DFT results

AgAuO2 (R-3m) was studied in r2SCAN, where its density equals 9.170 g/cm³, its mean distance to the nearest neighbour equals 2.098 Å, its lattice constant a equals 3.440 Å, its lattice constant c equals 17.86 Å and its mean distance from the Au site to its 6 nearest neighbours equals 2.183 Å.
Within r2SCAN, ZnNi4U (F-43m) ((001) in-plane biaxial strain of +1.6%) is found to have a density of 11.26 g/cm³, a mean distance to the nearest neighbour of 2.508 Å, a shortest distance from Ni to its first shell of neighbours of 2.371 Å, a longest distance from Ni to its first shell of neighbours of 2.461 Å and a strain normal to the (001) plane of -1.814 %.
Within r2SCAN, Cu3Co (Immm) is found to have a density of 8.971 g/cm³, a mean distance to the nearest neighbour of 2.472 Å, a lattice constant a of 2.591 Å, a lattice constant b of 4.227 Å, a lattice constant c of 8.437 Å and a mean distance from the Cu site to its 8 nearest neighbours of 2.476 Å.
Ag3PdSr4 (R-3m) was studied in r2SCAN, where its density equals 5.693 g/cm³, its mean distance to the nearest neighbour equals 3.275 Å, its lattice constant a equals 5.449 Å, its lattice constant c equals 26.57 Å and its mean distance from the Pd site to its 8 nearest neighbours equals 3.286 Å.
Within PBEsol, cubic perovskite thallium manganese fluoride (uniaxial strain ε = -2% along [001]) is found to have a density of 7.106 g/cm³, a mean distance to the nearest neighbour of 2.262 Å, a shortest distance from Tl to its first shell of neighbours of 2.955 Å, a longest distance from Tl to its first shell of neighbours of 2.994 Å and a mean transverse strain of 0.660 %. Experiment gives unstrained TlMnF3 (cubic perovskite, Pm-3m) a density of 6.79 g/cm³.
Within rVV10, VReS2Se2 (P-6m2) is found to have a density of 6.812 g/cm³, a mean distance to the nearest neighbour of 2.471 Å, a lattice constant a of 3.263 Å, a lattice constant c of 12.14 Å and a mean distance from the Re site to its 6 nearest neighbours of 2.557 Å.
Within r2SCAN, Ga7Ge5 (Cm) is found to have a density of 6.407 g/cm³, a mean distance to the nearest neighbour of 2.637 Å, a lattice constant a of 5.624 Å, a lattice constant b of 5.274 Å, a lattice constant c of 15.08 Å and a β of the conventional cell of 99.48 °.
Al2Co3W3 (R32) was studied in r2SCAN, where its density equals 12.16 g/cm³, its mean distance to the nearest neighbour equals 2.431 Å, its lattice constant a equals 6.966 Å, its lattice constant c equals 7.624 Å and its mean distance from the W site to its 12 nearest neighbours equals 2.702 Å.
Co4Ni3Pd (P2/m) was studied in PBEsol, where its density equals 9.778 g/cm³, its mean distance to the nearest neighbour equals 2.443 Å, its lattice constant a equals 4.347 Å, its lattice constant b equals 2.498 Å, its lattice constant c equals 8.231 Å and its β of the conventional cell equals 99.99 °.
SnHf3 (P6_3/mmc) was studied in r2SCAN, where its density equals 12.70 g/cm³, its mean distance to the nearest neighbour equals 3.111 Å, its lattice constant a equals 6.240 Å, its lattice constant c equals 5.074 Å and its mean distance from the Hf site to its 12 nearest neighbours equals 3.115 Å.
TaHf3C2N2 (R-3m) was studied in r2SCAN, where its density equals 13.71 g/cm³, its mean distance to the nearest neighbour equals 2.250 Å, its lattice constant a equals 3.206 Å, its lattice constant c equals 31.36 Å and its mean distance from the Hf site to its 6 nearest neighbours equals 2.270 Å.
Within r2SCAN+D3(BJ), ScZnCuO3 (P3m1) is found to have a density of 5.791 g/cm³, a mean distance to the nearest neighbour of 2.101 Å, a lattice constant a of 3.151 Å, a lattice constant c of 7.400 Å and a mean distance from the Sc site to its 6 nearest neighbours of 2.120 Å.
Within PBEsol, UAgGa (P63/mmc) is found to have a density of 12.30 g/cm³, a mean distance to the nearest neighbour of 2.785 Å, a lattice constant a of 4.804 Å, a lattice constant c of 5.613 Å and a mean distance from the Ag site to its 11 nearest neighbours of 2.962 Å.
Within PBEsol, Sr3ZrTi2O9 (P-3m1) is found to have a density of 5.237 g/cm³, a mean distance to the nearest neighbour of 2.118 Å, a lattice constant a of 5.614 Å, a lattice constant c of 6.898 Å and a mean distance from the Sr site to its 12 nearest neighbours of 2.811 Å.
Li2AgTaSeS3 (Cm) (Cm order with 50% unlike pairs) was studied in PBEsol, where its density equals 4.024 g/cm³, its mean distance to the nearest neighbour equals 2.329 Å, its lattice constant a equals 11.66 Å, its lattice constant b equals 8.109 Å, its lattice constant c equals 9.819 Å and its β of the conventional cell equals 121.8 °.
Within rev-vdW-DF2, chromium disulfide (Pa-3) is found to have a density of 4.188 g/cm³, a mean distance to the nearest neighbour of 2.355 Å, a lattice constant a of 5.689 Å and a shortest distance from Cr to another atom of 2.355 Å.
C12H8AgN5S3 (C2) was studied in r2SCAN+D3(BJ), where its density equals 1.938 g/cm³, its mean distance to the nearest neighbour equals 1.264 Å, its lattice constant a equals 29.54 Å, its lattice constant b equals 5.818 Å, its lattice constant c equals 4.272 Å and its β of the conventional cell equals 95.92 °.
SnFeSc3 (Pm-3m) was studied in r2SCAN, where its density equals 4.714 g/cm³, its mean distance to the nearest neighbour equals 2.586 Å, its lattice constant a equals 4.777 Å and its mean distance from the Sc site to its 2 nearest neighbours equals 2.388 Å.
InAu5Pd6 (P2/m) was studied in PBEsol, where its density equals 15.11 g/cm³, its mean distance to the nearest neighbour equals 2.764 Å, its lattice constant a equals 4.688 Å, its lattice constant b equals 5.920 Å, its lattice constant c equals 6.941 Å and its β of the conventional cell equals 97.32 °.
ordered Sc0.625Ga0.375N (Cmmm) was studied in HSE06, where its density equals 5.283 g/cm³, its mean distance to the nearest neighbour equals 2.159 Å, its lattice constant a equals 6.215 Å, its lattice constant b equals 8.888 Å and its lattice constant c equals 6.214 Å.
Within r2SCAN, Sr2Fe3O5 (Cmmm) is found to have a density of 5.107 g/cm³, a mean distance to the nearest neighbour of 2.100 Å, a lattice constant a of 3.977 Å, a lattice constant b of 19.70 Å, a lattice constant c of 3.509 Å and a mean distance from the Fe site to its 4 nearest neighbours of 1.979 Å.
Al3NiTi (P3m1) was studied in r2SCAN, where its density equals 3.939 g/cm³, its mean distance to the nearest neighbour equals 2.536 Å, its lattice constant a equals 4.119 Å, its lattice constant c equals 5.380 Å and its mean distance from the Ni site to its 11 nearest neighbours equals 2.630 Å.
AlZn2LiO4 (I-42m) was studied in PBEsol, where its density equals 4.335 g/cm³, its mean distance to the nearest neighbour equals 1.853 Å, its lattice constant a equals 4.494 Å, its lattice constant c equals 8.673 Å and its mean distance from the Al site to its 4 nearest neighbours equals 1.779 Å.
Within r2SCAN+D3(BJ), C22H32Se4 (P-1) is found to have a density of 1.880 g/cm³, a mean distance to the nearest neighbour of 1.187 Å, a lattice constant a of 6.127 Å, a lattice constant b of 6.477 Å, a lattice constant c of 14.52 Å and a mean distance from the Se site to its 2 nearest neighbours of 1.895 Å.
WVTa2C3 (Cm) was studied in r2SCAN, where its density equals 12.93 g/cm³, its mean distance to the nearest neighbour equals 2.091 Å, its lattice constant a equals 10.28 Å, its lattice constant b equals 3.083 Å, its lattice constant c equals 5.266 Å and its β of the conventional cell equals 103.3 °.
YLi2SbS4 (I-4m2) was studied in r2SCAN, where its density equals 3.599 g/cm³, its mean distance to the nearest neighbour equals 2.712 Å, its lattice constant a equals 5.424 Å, its lattice constant c equals 11.07 Å and its mean distance from the Sb site to its 6 nearest neighbours equals 2.715 Å.
VNbO4 (Pmn2_1) was studied in PBEsol, where its density equals 4.876 g/cm³, its mean distance to the nearest neighbour equals 1.916 Å, its lattice constant a equals 3.022 Å, its lattice constant b equals 9.709 Å, its lattice constant c equals 4.824 Å and its mean distance from the Nb site to its 6 nearest neighbours equals 2.003 Å.
Al3Co2Cu (I4/mmm) was studied in r2SCAN, where its density equals 6.166 g/cm³, its mean distance to the nearest neighbour equals 2.452 Å, its lattice constant a equals 4.016 Å, its lattice constant c equals 17.52 Å and its mean distance from the Cu site to its 8 nearest neighbours equals 2.498 Å.
Within PBEsol, Pb2BaRb2Te4 (C2/m) is found to have a density of 5.673 g/cm³, a mean distance to the nearest neighbour of 3.178 Å, a lattice constant a of 19.32 Å, a lattice constant b of 4.567 Å, a lattice constant c of 9.276 Å and a β of the conventional cell of 118.1 °.
Within r2SCAN, nickel(III) oxide (Ia-3) is found to have a density of 5.950 g/cm³, a mean distance to the nearest neighbour of 1.864 Å, a lattice constant a of 9.039 Å and a mean distance from the Ni site to its 6 nearest neighbours of 1.947 Å. Experiment gives Ni2O3 (phase not stated) a density of 4.83 g/cm³.
Ca2CoO3 (C2/m) was studied in PBEsol (remark: not the ground state), where its density equals 4.333 g/cm³, its lattice constant a equals 5.659 Å, its lattice constant b equals 9.556 Å, its lattice constant c equals 5.661 Å, its β of the conventional cell equals 110.5 ° and its mean distance from the Co site to its 6 nearest neighbours equals 2.211 Å.
ordered Zr0.5Ti0.5S0.5Se1.5 (Pm) was studied in r2SCAN+rVV10, where its density equals 4.864 g/cm³, its mean distance to the nearest neighbour equals 2.530 Å, its lattice constant a equals 6.059 Å, its lattice constant b equals 3.642 Å, its lattice constant c equals 6.312 Å and its β of the conventional cell equals 90.16 °.